Computed values

Task: estimate the r2SCAN+rVV10 result for the reaction NH2* + H* → NH* + H2(g) (elimination from an adsorbed fragment; the group's H leaves with the other site's H, and its N atom bonds to that site) at two bonded surface atoms (In-NH2 and N-H) on otherwise clean InN(10-10) (1.61 nm² cell) (remark: not checked against measurements; the surface rearranged as it relaxed).
Answer: ΔE to the non-interacting products (reaction energy) 3.93 eV, pre-desorption reaction energy (to adsorbed products) 3.82 eV and desorption energy of the gaseous product 0.11 eV

Task: estimate the DFT (r2SCAN) result for an O atom (bonded to 2 In, 1 Ga and 1 Zn; 2.76 Å from the defect) at an O vacancy with one H 2.8 Å away (charge -1; as H on metal; the missing O was bonded to 1 In, 1 Ga and 2 Zn; the metals nearest to the vacant site are Ga at 1.5 Å, In at 1.8 Å, Zn at 2.7 Å, Zn at 2.9 Å and Zn at 3.0 Å) in amorphous In-Ga-Zn oxide (In:Ga:Zn = 3:1:2) (remark: not checked against measurements; a learned potential made the glass; it may ionize in a larger cell; metals trap two of the electrons, and in HSE06 such forms are almost never as stable as charge +1; without the cell's charged background, about 0.2 eV higher per unit of positive charge; with the core hole its sign may differ).
Answer: initial-state chemical shift of the O 1s binding energy from its mean in the defect-free film 0.35 eV and initial-state O 1s core-level shift (CLS) from the same atom's binding energy in the pristine structure 0.01 eV